DFT results

crystal, case, theory, remark, ⁶⁷Zn quadrupolar coupling constant C_Q [MHz], quadrupolar asymmetry parameter η_Q
amorphous InGaZnO4 of low density (5.24 g/cm³), "Zn atom (bonded to 4 O; 2.11 Å from the defect) at an O vacancy holding one H (charge +1; as H on metal; the missing O was bonded to 1 Ga and 2 Zn; nearest metals Ga at 1.9 Å, Zn at 2.1 Å, Zn at 2.2 Å, Zn at 3.0 Å and Ga at 3.0 Å)", r2SCAN meta-GGA, such values missed their lab check; a learned potential made the glass; includes a lasting rearrangement of the glass, -20.6, 0.77